Simulation summary

r2SCAN+rVV10 run on As2SbSe6 in C2/c, no. 15 finished: rigidity modulus = 18 GPa, E-modulus = 45 GPa